Simulation summary

Au₅Ag₃In₆Sn₂ in Pmm2, neutral vacant tin site (next to 1 Ag and 6 Au), relative to the pure elements, supercell of 32 atoms
functional: HSE06
remark: doubtful: it includes the strain energy of another functional's geometry
formation enthalpy: 1.00 eV

Mg₂Cd₃ZnSe₆ in Cm, neutral vacant magnesium site (site 2 of 2), relative to the pure elements, supercell of 36 atoms
functional: PBEsol
formation enthalpy: 4.75 eV

ScHf₅Si₄ in P4/m, neutral vacant silicon site, relative to the pure elements, supercell of 40 atoms
functional: mBEEF
remark: doubtful: it includes the strain energy of another functional's geometry
formation enthalpy: 3.29 eV

SnSi3C2Ge2 in C2, neutral Ge vacancy, 32-atom cell, from the pure elements
functional: r2SCAN
formation enthalpy: 2.25 eV

KLaFe₂O₆ in P4/mmm, neutral vacant lanthanum site, relative to the pure elements, supercell of 40 atoms
functional: r²SCAN+rVV10
formation enthalpy: 12.99 eV

WCl₃Br in Immm, neutral chlorine-on-bromine antisite defect, relative to the pure elements, supercell of 30 atoms
functional: PET-OMat-S+D3(BJ) (machine-learned potential)
formation enthalpy: -0.40 eV

MgZr₆N in P1̄, neutral zirconium self-interstitial, relative to the pure elements, supercell of 24 atoms
functional: r2SCAN
formation enthalpy: 2.29 eV

NbCo₂Cu in Fm3̄m, neutral vacant cobalt site, relative to the pure elements, supercell of 32 atoms
functional: LDA
remark: doubtful: it includes the strain energy of another functional's geometry
formation enthalpy: 1.68 eV

Pt₃In₈Ga in Pm3̄m, neutral indium-on-platinum antisite defect, relative to the pure elements, supercell of 24 atoms
functional: PBEsol
formation enthalpy: 1.99 eV

Ga₇As₂Sb₅ in Cm, neutral vacant antimony site (site 1 of 5), relative to the pure elements, supercell of 42 atoms
functional: r2SCAN
remark: doubtful: a label or description may not fit the structure that was computed
formation enthalpy: 2.83 eV

Pd5InGe in P4/mmm, neutral Pd-on-In antisite, 28-atom cell, from the pure elements
functional: r2SCAN
formation enthalpy: 2.06 eV

ordered Ga₀.₇₅Al₀.₂₅P in P3m1, neutral vacant gallium site (site 6 of 6), relative to the pure elements, supercell of 48 atoms
functional: vdW-DF2
remark: doubtful: it includes the strain energy of another functional's geometry
formation enthalpy: 3.48 eV